Calculated properties

crystal	symmetry	method	result
intermetallic Ta5V3	P4/mmm, No. 123	PBEsol	electronic DOS in a window of about ±0.2 eV centered on the Fermi energy 1.577 states/eV per atom
Lu2GeSe	R-3m, No. 166	r2SCAN+D3(BJ)-ATM	volume per atom 23.0 Å³ per atom